We ran r2SCAN on lithium calcium fluoride (Li₅CaF₇) in Cmcm and found that its K0 is 73 GPa.
When titanium iron nitride (Ti₁₂Fe₁₂N₅) in F4̄3m is calculated with r2SCAN, the magnetic moment is 0.77 μB/atom.